{"formula": "diamond cubic Si", "sg": "Fd-3m", "case": "As substituting for Si, 1 in 54", "xc": "LDA", "remark": "doubtful: it includes the strain energy of another functional's geometry", "substitution energy E_sub [eV]": 0.3}
{"formula": "Bi2RuFeO6", "sg": "R3", "case": "Pt substituting for Ru, 1 in 4", "xc": "PBE", "remark": "not the ground state; doubtful", "substitution energy E_sub [eV]": 1.2}
{"formula": "wurtzite SiGe", "case": "phosphorus incorporated on the germanium sublattice, 1/24 substitution", "xc": "PBEsol", "remark": "doubtful", "substitution energy E_sub [eV]": 0.2}
{"formula": "rhombohedral GaScY2N4", "sg": "R-3m, no. 166", "case": "calcium incorporated on the yttrium sublattice, 1/8 substitution", "xc": "r²SCAN", "substitution energy E_sub [eV]": 2.6}
{"formula": "trigonal SnGe", "sg": "P-3m1, no. 164", "case": "phosphorus incorporated on the germanium sublattice, 1/18 substitution", "xc": "PBE", "remark": "doubtful: it includes the strain energy of another functional's geometry", "substitution energy E_sub [eV]": 0.4}
{"formula": "monoclinic SnSi2Ge3", "sg": "Cm, no. 8", "case": "antimony incorporated on the germanium sublattice (site 6 of 6), 1/18 substitution", "xc": "PBE", "remark": "doubtful: it includes the strain energy of another functional's geometry", "substitution energy E_sub [eV]": 0.9}
{"formula": "rhombohedral Hf2CH", "sg": "R-3m, no. 166", "case": "phosphorus incorporated on the carbon sublattice, 1/7 substitution", "xc": "PBEsol", "substitution energy E_sub [eV]": 0.5}
{"formula": "rhombohedral Al6O", "sg": "R-3m, no. 166", "case": "fluorine incorporated on the oxygen sublattice, 1/4 substitution", "xc": "r²SCAN", "substitution energy E_sub [eV]": 1.7}
{"formula": "rhombohedral Sb2SSeTe", "sg": "R3m, no. 160", "case": "silicon incorporated on the antimony sublattice (3-fold site), 1/14 substitution", "xc": "PBE+D3(BJ)", "substitution energy E_sub [eV]": 0.3}
{"formula": "orthorhombic Ta2O5", "sg": "Cmmm, no. 65", "case": "tin incorporated on the tantalum sublattice, 1/8 substitution", "xc": "LDA", "remark": "doubtful", "substitution energy E_sub [eV]": 6.3}
{"formula": "LiAlPI", "sg": "R3m", "case": "Mg substituting for Li, 1 in 7", "xc": "PET-MAD-S 1.6 (machine-learned potential)", "substitution energy E_sub [eV]": -1.1}
{"formula": "monoclinic TaTiGe2Si2", "sg": "C2, no. 5", "case": "scandium incorporated on the tantalum sublattice, 1/6 substitution", "xc": "MACE-MPA-0 (machine-learned potential)", "substitution energy E_sub [eV]": -0.2}
{"formula": "cubic AgYCs2Cl6", "sg": "Fm-3m, no. 225", "case": "copper incorporated on the silver sublattice, 1/4 substitution", "xc": "PBEsol", "remark": "doubtful", "substitution energy E_sub [eV]": 0.3}
{"formula": "orthorhombic Ti2CaBaO6", "sg": "Amm2, no. 38", "case": "cesium incorporated on the barium sublattice, 1/4 substitution", "xc": "PET-OMat-S (machine-learned potential)", "substitution energy E_sub [eV]": 4.6}
{"formula": "monoclinic Ni9Pt2Mn", "sg": "P2/m, no. 10", "case": "cobalt incorporated on the platinum sublattice, 1/4 substitution", "xc": "PET-OMat-S (machine-learned potential)", "substitution energy E_sub [eV]": 0.4}
{"formula": "trigonal In2AsP", "sg": "P3m1, no. 156", "case": "zinc incorporated on the indium sublattice (next to 1 As and 3 P), 1/18 substitution", "xc": "PBEsol", "substitution energy E_sub [eV]": 0.5}
{"formula": "cubic In", "sg": "I-43m, no. 217", "case": "magnesium at a substitutional site (site 1 of 4), 1/29 substitution", "xc": "PBE", "substitution energy E_sub [eV]": 0.1}
{"formula": "monoclinic SnGe2C3", "sg": "Cc, no. 9", "case": "nitrogen incorporated on the carbon sublattice (site 2 of 3), 1/18 substitution", "xc": "PBE", "remark": "doubtful: it includes the strain energy of another functional's geometry", "substitution energy E_sub [eV]": -0.1}
{"formula": "rhombohedral Ge7Si", "sg": "R3m, no. 160", "case": "aluminum incorporated on the germanium sublattice (site 3 of 7), 1/28 substitution", "xc": "r²SCAN", "remark": "doubtful", "substitution energy E_sub [eV]": 0.3}
{"formula": "rhombohedral ZnHgTe2", "sg": "R3m, no. 160", "case": "indium incorporated on the zinc sublattice, 1/7 substitution", "xc": "r²SCAN", "remark": "doubtful", "substitution energy E_sub [eV]": 0.6}
{"formula": "rhombohedral Si2GeSn", "sg": "R3m, no. 160", "case": "phosphorus incorporated on the silicon sublattice (next to 1 Ge and 3 Sn), 1/14 substitution", "xc": "PBE", "remark": "doubtful", "substitution energy E_sub [eV]": 0.0}
{"formula": "trigonal CuCo2", "sg": "P-3m1, no. 164", "case": "zinc incorporated on the cobalt sublattice, 1/18 substitution", "xc": "r²SCAN", "remark": "doubtful: it includes the strain energy of another functional's geometry", "substitution energy E_sub [eV]": 0.1}
{"formula": "tetragonal Ga5CoY", "sg": "P4/mmm, no. 123", "case": "zirconium incorporated on the yttrium sublattice, 1/4 substitution", "xc": "PBE", "substitution energy E_sub [eV]": 0.3}
{"formula": "filled skutterudite Os4LaP12", "sg": "Im-3, no. 204", "case": "antimony incorporated on the phosphorus sublattice, 1/24 substitution", "xc": "TPSS", "remark": "doubtful: it includes the strain energy of another functional's geometry", "substitution energy E_sub [eV]": 1.4}
{"formula": "monoclinic Al2GaPAs2", "sg": "Cm, no. 8", "case": "tellurium incorporated on the phosphorus sublattice, 1/6 substitution", "xc": "vdW-DF-cx", "remark": "doubtful: it includes the strain energy of another functional's geometry", "substitution energy E_sub [eV]": 1.4}
{"formula": "orthorhombic RuB2", "case": "silver incorporated on the ruthenium sublattice, 1/16 substitution", "xc": "optB88-vdW", "remark": "doubtful: it includes the strain energy of another functional's geometry", "substitution energy E_sub [eV]": 4.5}
{"formula": "monoclinic NbSrO3", "sg": "C2/m, no. 12", "case": "nitrogen incorporated on the oxygen sublattice (4-fold site), 1/18 substitution", "xc": "PBEsol", "remark": "doubtful: it includes the strain energy of another functional's geometry", "substitution energy E_sub [eV]": 2.1}
{"formula": "nevskite (BiSe)", "sg": "P-3m1, no. 164", "case": "sulfur incorporated on the selenium sublattice (site 1 of 3), 1/18 substitution", "xc": "r2SCAN+D3(BJ)", "substitution energy E_sub [eV]": 0.0}
{"formula": "hexagonal MoWSe2Te2", "sg": "P-6m2, no. 187", "case": "tantalum incorporated on the tungsten sublattice, 1/4 substitution", "xc": "SCAN", "remark": "doubtful: it includes the strain energy of another functional's geometry", "substitution energy E_sub [eV]": -0.6}
{"formula": "orthorhombic ReThB4", "sg": "Cmmm, no. 65", "case": "tungsten incorporated on the rhenium sublattice, 1/4 substitution", "xc": "SevenNet-0 (machine-learned potential)", "substitution energy E_sub [eV]": -0.3}
{"formula": "trigonal Al6PAs2Sb3", "sg": "P3m1, no. 156", "case": "silicon incorporated on the antimony sublattice (site 3 of 3), 1/12 substitution", "xc": "MACE-MPA-0 (machine-learned potential)", "substitution energy E_sub [eV]": 0.6}
{"formula": "monoclinic MoNbS4", "sg": "Cm, no. 8", "case": "tellurium incorporated on the sulfur sublattice (site 3 of 4), 1/24 substitution", "xc": "r2SCAN+D3(BJ)", "substitution energy E_sub [eV]": 1.2}